Compound	System	Functional	Computed band gap [eV]
Sb2SeS2	nanosheet, biaxial in-plane strain ε = +1.5%	HSE06@PBE	1.5